Cu2GaAlO4 in P-3m1 / r2SCAN with spin–orbit coupling / undoped electrical conductivity over relaxation time along the a axis at 900 K 0.00051 ×10¹⁸ per Ω m s / σ_c/τ (undoped, 900 K) 0.00058 ×10¹⁸ per Ω m s
CsLaZnTe3 in Cmcm / HSE06 with spin–orbit coupling / undoped electrical conductivity over relaxation time along the a axis at 900 K 4.4e-05 ×10¹⁸ per Ω m s / conductivity-to-relaxation-time ratio (undoped, b direction, 900 K) 3.6e-06 ×10¹⁸ per Ω m s / σ_c/τ (undoped, 900 K) 1.1e-05 ×10¹⁸ per Ω m s
TlSbP2S6 in P21 / r2SCAN with spin–orbit coupling / intrinsic conductivity per unit relaxation time (σ/τ) at T = 900 K 1.9e-05 ×10¹⁸ per Ω m s
Sr2Ca2Bi2S in I4/mmm / HSE06 with spin–orbit coupling / undoped electrical conductivity over relaxation time along the a axis at 600 K 0.0017 ×10¹⁸ per Ω m s / undoped electrical conductivity over relaxation time along the a axis at 900 K 0.041 ×10¹⁸ per Ω m s / σ_c/τ (undoped, 600 K) 0.0014 ×10¹⁸ per Ω m s / σ_c/τ (undoped, 900 K) 0.028 ×10¹⁸ per Ω m s
ZrCoBi in F-43m / HSE06 with spin–orbit coupling / intrinsic conductivity per unit relaxation time (σ/τ) at T = 600 K 7.3e-05 ×10¹⁸ per Ω m s / intrinsic conductivity per unit relaxation time (σ/τ) at T = 900 K 0.0078 ×10¹⁸ per Ω m s
cadmium oxide (CdO) in P63mc / HSE06 with spin–orbit coupling / undoped electrical conductivity over relaxation time along the a axis at 600 K 0.00032 ×10¹⁸ per Ω m s / undoped electrical conductivity over relaxation time along the a axis at 900 K 0.017 ×10¹⁸ per Ω m s / σ_c/τ (undoped, 600 K) 0.00031 ×10¹⁸ per Ω m s / σ_c/τ (undoped, 900 K) 0.016 ×10¹⁸ per Ω m s
LiSrBi in Pnma / HSE06 with spin–orbit coupling / intrinsic conductivity per unit relaxation time (σ/τ) at room temperature 9.3e-05 ×10¹⁸ per Ω m s / intrinsic conductivity per unit relaxation time (σ/τ) at T = 600 K 0.033 ×10¹⁸ per Ω m s / intrinsic conductivity per unit relaxation time (σ/τ) at T = 900 K 0.32 ×10¹⁸ per Ω m s
Ba2YInSe5 in Cmc21 / HSE06 with spin–orbit coupling / undoped electrical conductivity over relaxation time along the a axis at 900 K 4.4e-05 ×10¹⁸ per Ω m s / conductivity-to-relaxation-time ratio (undoped, b direction, 900 K) 1.6e-05 ×10¹⁸ per Ω m s / σ_c/τ (undoped, 900 K) 2.6e-05 ×10¹⁸ per Ω m s
Ca4N2S in Cmcm / HSE06 with spin–orbit coupling / undoped electrical conductivity over relaxation time along the a axis at 900 K 6.4e-05 ×10¹⁸ per Ω m s / conductivity-to-relaxation-time ratio (undoped, b direction, 900 K) 4.3e-05 ×10¹⁸ per Ω m s / σ_c/τ (undoped, 900 K) 3.3e-05 ×10¹⁸ per Ω m s
Ga2AlSb3 in I-4m2 / r2SCAN with spin–orbit coupling (remark: The undoped crystal's own electrons and holes change the coefficient by 10 μV/K or more up to 10¹⁹ per cm³ at 900 K, and the second set's often at heavier doping and lower temperature too. Those values hang on the gap, and on giving electrons and holes the same relaxation time. r2SCAN usually makes a gap too narrow. HSE06 gives these bands a gap of 0.96 eV) / undoped electrical conductivity over relaxation time along the a axis at room temperature 3.8e-06 ×10¹⁸ per Ω m s
K5CuSb2 in R-3m / r2SCAN with spin–orbit coupling (remark: The undoped crystal's own electrons and holes change the coefficient by 10 μV/K or more up to 10¹⁸ per cm³ at 900 K, and the second set's often at heavier doping and lower temperature too. Those values hang on the gap, and on giving electrons and holes the same relaxation time. r2SCAN usually makes a gap too narrow. HSE06 gives these bands a gap of 1.34 eV) / undoped electrical conductivity over relaxation time along the a axis at 600 K 3.1e-05 ×10¹⁸ per Ω m s / σ_c/τ (undoped, 600 K) 3.5e-05 ×10¹⁸ per Ω m s
La2MgZnS5 in Cmc21 / HSE06 with spin–orbit coupling / undoped electrical conductivity over relaxation time along the a axis at 900 K 2.5e-05 ×10¹⁸ per Ω m s / conductivity-to-relaxation-time ratio (undoped, b direction, 900 K) 1.2e-05 ×10¹⁸ per Ω m s / σ_c/τ (undoped, 900 K) 2.2e-05 ×10¹⁸ per Ω m s
CdC6O4Cl2·3H2O in C2/c / r2SCAN with spin–orbit coupling (remark: The undoped crystal's own electrons and holes change the coefficient by 10 μV/K or more up to 10¹⁸ per cm³ at 900 K, and the second set's often at heavier doping and lower temperature too. Those values hang on the gap, and on giving electrons and holes the same relaxation time. r2SCAN usually makes a gap too narrow. HSE06 gives these bands a gap of 2.11 eV; The holes are so heavy that they may hop rather than move in bands, which the calculation assumes) / electrical conductivity per relaxation time σ/τ of the undoped material in its most conductive direction at 600 K 2.1e-05 ×10¹⁸ per Ω m s / intrinsic conductivity per relaxation time σ/τ at 600 K along the second most conductive axis 1.4e-05 ×10¹⁸ per Ω m s / intrinsic conductivity per relaxation time σ/τ at 600 K along the least conductive axis 9.3e-06 ×10¹⁸ per Ω m s
antimony trisulfide (Sb2S3) in R-3m / HSE06 with spin–orbit coupling / undoped electrical conductivity over relaxation time along the a axis at room temperature 2.2e-06 ×10¹⁸ per Ω m s / σ_c/τ (undoped, 300 K) 7.5e-07 ×10¹⁸ per Ω m s
SrZrSe3 in Pnma / HSE06 with spin–orbit coupling / intrinsic conductivity per unit relaxation time (σ/τ) at room temperature 1.7e-06 ×10¹⁸ per Ω m s
HgAu2F8 in P4/mcc / r2SCAN with spin–orbit coupling / undoped electrical conductivity over relaxation time along the a axis at 900 K 4e-05 ×10¹⁸ per Ω m s / σ_c/τ (undoped, 900 K) 7.8e-05 ×10¹⁸ per Ω m s
Mg2Al2Se5 in P-3m1 / HSE06 with spin–orbit coupling / intrinsic conductivity per unit relaxation time (σ/τ) at T = 900 K 1.9e-05 ×10¹⁸ per Ω m s
Cd5OS4 in I-4m2 / HSE06 with spin–orbit coupling / undoped electrical conductivity over relaxation time along the a axis at 900 K 0.00016 ×10¹⁸ per Ω m s / σ_c/τ (undoped, 900 K) 0.00015 ×10¹⁸ per Ω m s
iridium disulfide (IrS2) in Pnma / r2SCAN with spin–orbit coupling (remark: The undoped crystal's own electrons and holes change the coefficient by 10 μV/K or more up to 10¹⁸ per cm³ at 600 K and up to 10²⁰ at 900 K, and the second set's often at heavier doping and lower temperature too. Those values hang on the gap, and on giving electrons and holes the same relaxation time. r2SCAN usually makes a gap too narrow. HSE06 gives these bands a gap of 1.11 eV) / σ_c/τ (undoped, 900 K) 0.22 ×10¹⁸ per Ω m s
Ti3Pt4Sb4 in I-42m / HSE06 with spin–orbit coupling / intrinsic conductivity per unit relaxation time (σ/τ) at T = 900 K 0.0027 ×10¹⁸ per Ω m s
CuPS3 in P42/mnm / r2SCAN with spin–orbit coupling (remark: The undoped crystal's own electrons and holes change the coefficient by 10 μV/K or more up to 10¹⁸ per cm³ at 900 K, and the second set's often at heavier doping and lower temperature too. Those values hang on the gap, and on giving electrons and holes the same relaxation time. r2SCAN usually makes a gap too narrow) / undoped electrical conductivity over relaxation time along the a axis at 600 K 2e-05 ×10¹⁸ per Ω m s / σ_c/τ (undoped, 600 K) 4.3e-06 ×10¹⁸ per Ω m s
Bi3W2SbO12 in P1 / r2SCAN with spin–orbit coupling / intrinsic conductivity per unit relaxation time (σ/τ) at T = 900 K 3.4e-05 ×10¹⁸ per Ω m s
CuPtRhS4 in Imma / HSE06 with spin–orbit coupling / undoped electrical conductivity over relaxation time along the a axis at 900 K 0.010 ×10¹⁸ per Ω m s / conductivity-to-relaxation-time ratio (undoped, b direction, 900 K) 0.011 ×10¹⁸ per Ω m s / σ_c/τ (undoped, 900 K) 0.0090 ×10¹⁸ per Ω m s
ThCr2B6 in Immm / HSE06 with spin–orbit coupling / intrinsic conductivity per unit relaxation time (σ/τ) at room temperature 300 ×10¹⁸ per Ω m s / intrinsic conductivity per unit relaxation time (σ/τ) at T = 600 K 300 ×10¹⁸ per Ω m s / intrinsic conductivity per unit relaxation time (σ/τ) at T = 900 K 300 ×10¹⁸ per Ω m s
platinum pyrophosphate (PtP2O7) in P21/c / r2SCAN with spin–orbit coupling / electrical conductivity per relaxation time σ/τ of the undoped material in its most conductive direction at 900 K 6.5e-05 ×10¹⁸ per Ω m s / intrinsic conductivity per relaxation time σ/τ at 900 K along the second most conductive axis 4.5e-05 ×10¹⁸ per Ω m s
Cu3VTe3S in R3m / HSE06 with spin–orbit coupling / intrinsic conductivity per unit relaxation time (σ/τ) at T = 600 K 0.00060 ×10¹⁸ per Ω m s / intrinsic conductivity per unit relaxation time (σ/τ) at T = 900 K 0.027 ×10¹⁸ per Ω m s
zirconium diiodide (ZrI2) in Pmn21 / HSE06 with spin–orbit coupling / intrinsic conductivity per unit relaxation time (σ/τ) at room temperature 1.5e-05 ×10¹⁸ per Ω m s
Bi3AsS6 in Cmc21 / HSE06 with spin–orbit coupling / intrinsic conductivity per unit relaxation time (σ/τ) at T = 600 K 2.6e-05 ×10¹⁸ per Ω m s
Dion–Jacobson CsBa2Nb3O10 / r2SCAN with spin–orbit coupling / undoped electrical conductivity over relaxation time along the a axis at 900 K 0.00013 ×10¹⁸ per Ω m s
CuAl3As2Se2 in P-4m2 / r2SCAN with spin–orbit coupling (remark: The undoped crystal's own electrons and holes change the coefficient by 10 μV/K or more up to 10¹⁸ per cm³ at 900 K, and the second set's often at heavier doping and lower temperature too. Those values hang on the gap, and on giving electrons and holes the same relaxation time. r2SCAN usually makes a gap too narrow. HSE06 gives these bands a gap of 1.97 eV) / intrinsic conductivity per unit relaxation time (σ/τ) at T = 600 K 2.1e-05 ×10¹⁸ per Ω m s
ZnPdTeO6 in P-31c / r2SCAN with spin–orbit coupling / σ_c/τ (undoped, 900 K) 0.00019 ×10¹⁸ per Ω m s
Sr2ZnHfS5 in Cmc21 / r2SCAN with spin–orbit coupling / undoped electrical conductivity over relaxation time along the a axis at 600 K 2.2e-05 ×10¹⁸ per Ω m s / conductivity-to-relaxation-time ratio (undoped, b direction, 600 K) 2.3e-06 ×10¹⁸ per Ω m s / σ_c/τ (undoped, 600 K) 7.7e-06 ×10¹⁸ per Ω m s